Computed values

- trigonal In2GaAs2Sb(11-20) [P3m1, #156], 4.3 Å thick: PBEsol surface energy 0.38 J/m²